DFT results

- NpOsSi (neptunium osmium silicide) in Pnma: r²SCAN calculated bandgap 0.00 eV
- KLiInCl$_{3}$ (potassium lithium indium chloride) in P2$_{1}$/m: HSE calculated bandgap 3.86 eV
- Gd$_{3}$NbO$_{7}$ (gadolinium niobium oxide) in Cmcm: r²SCAN calculated bandgap 2.95 eV
- NiK$_{6}$Si$_{2}$O$_{8}$ in P-1: HSE calculated bandgap 4.44 eV
- Dy(NO3)3 in P2_1/c: r2SCAN+rVV10 (remark: 4f levels left out) calculated bandgap 3.90 eV
- siliceous ferrierite (SiO$_{2}$) in Immm: HSE calculated bandgap 7.48 eV; vs experiment: SiO2 (phase not stated): band gap = 9.0 eV (300 K)
- C6H12F6N2OSi in P21: r2SCAN+rVV10 calculated bandgap 4.99 eV
- C$_{8}$H$_{14}$CdCl$_{2}$N$_{6}$O$_{2}$ in P-1: HSE calculated bandgap 5.36 eV
- Cd$_{3}$(C$_{4}$O$_{4}$)$_{2}$(OH)$_{2}$ in C2/m: HSE calculated bandgap 3.33 eV
- HgIn4Se3 in Pmn21: HSE calculated bandgap 0.13 eV
- V2Cr4Si5 in Ibam: HSE calculated bandgap 0.00 eV
- Fr$_{2}$P$_{3}$ (francium phosphide) in Fmmm: HSE calculated bandgap 1.36 eV
- C12H16N2O4S in C2: HSE calculated bandgap 5.03 eV
- YSmS$_{2}$Cl$_{2}$ in Pmm2: r2SCAN+rVV10 (remark: 4f levels left out) calculated bandgap 3.12 eV
- intermetallic CaAg$_{2}$Sn in Pmmn: HSE calculated bandgap 0.00 eV
- CuTi$_{4}$Se$_{8}$ (copper titanium selenide) in F-43m: HSE calculated bandgap 0.00 eV
- VK$_{2}$PN$_{4}$ in I-4: HSE calculated bandgap 2.50 eV
- ZnSn$_{2}$O$_{10}$P$_{2}$ in Fdd2: r²SCAN calculated bandgap 3.52 eV
- Tl$_{2}$Cu$_{2}$NiF$_{6}$ (thallium copper nickel fluoride) in C2/m: HSE calculated bandgap 3.04 eV
- Rb4AmF10 in C2/m: HSE calculated bandgap 2.53 eV
- ordered Zr$_{0.5}$Ti$_{0.5}$Mo$_{7}$ in Cmmm: r²SCAN calculated bandgap 0.00 eV
- intermetallic FeIr$_{4}$Al$_{3}$ in P4/mmm: r²SCAN calculated bandgap 0.00 eV
- Li$_{2}$BaU$_{2}$S$_{7}$ (lithium barium uranium sulfide) in I4/mmm: HSE calculated bandgap 2.02 eV
- intermetallic Mn$_{3}$FeAl$_{4}$ in P4/mmm: r²SCAN calculated bandgap 0.00 eV
- Cs$_{3}$SbTe$_{4}$ in I-43m: HSE calculated bandgap 1.54 eV
- MgV$_{4}$O$_{20}$P$_{4}$ in P1: HSE calculated bandgap 2.12 eV
- w-BN: HSE calculated bandgap 6.53 eV; vs experiment: BN (phase not stated): band gap = 5.8 eV (298 K)
- Rb$_{2}$SiBrCl$_{5}$ in I4mm: r2SCAN+rVV10 calculated bandgap 3.02 eV
- ScRbGeSe$_{3}$ in P2$_{1}$/m: HSE calculated bandgap 1.55 eV
- Li$_{3}$TeS$_{3}$Br in R3m: r²SCAN calculated bandgap 2.50 eV
- Y2RhAu in Amm2: r²SCAN calculated bandgap 0.00 eV
- čejkaite (Na$_{4}$UO$_{11}$C$_{3}$) in Cc: HSE calculated bandgap 4.25 eV